DFT results

According to PBE, a hexagonal close-packed aluminum(101̄0) slab (7.4 Å film) has a surface formation energy of 0.8 J m-2. In experiments on Al (Fm-3m), the mean surface energy is 1.14 J/m² (at 23-32% of melting temperature, possibly oxidized surface, void annealing).
At the LDA level, a LaFeSi(100) slab [P4/nmm] (10.1 Å film) shows a density of electronic states g(E) within roughly 0.2 eV on either side of the Fermi level of 1.295 states/eV per atom.
According to SevenNet-l3i5+D3(BJ) (machine-learned potential), Ge₂Sn₃SiN₈ [Pm] has a mean atomic volume of 14 Å³ per atom.
At the HSEsol level, a neutral vacancy on the indium sublattice (site 1 of 5) in ordered InP₀.₂As₀.₈ [Cm] (30-atom cell) shows a theoretical HOMO-LUMO gap of 0.000 eV.
At the PBEsol level, CrFeRh2 [Pmmm] (remark: doubtful) shows a density of electronic states g(E) within roughly 0.2 eV on either side of the Fermi level of 0.895 states/eV per atom, a Fermi velocity averaged over the Fermi surface of 3.504 10⁵ m/s, a degree of spin polarisation around EF of -2.43 % and a largest single-site spin moment (m_max) of 2.555 μB.
At the MACE-MPA-0 (machine-learned potential) level, a HfTi₂C₃(101̄0) slab [P3̄m1] (8.2 Å film) shows a surface formation energy of 3.7 J m-2.
At the PBE level, manganese at the iron position in C15 HfFe₂ (25% Mn) shows a unit-cell parameter a of 6.986 Å, a mean distance between the dopant and its 6 nearest neighbours of 2.480 Å and a ΔV_atom/V_atom of 0.218 %.
According to PBEsol, nitrogen at the boron position (site 1 of 2) in YSc₃B₈ [P6/mmm] (1 in 16) has a density of electronic states g(E) within roughly 0.4 eV on either side of the Fermi level of 0.283 states/eV per atom.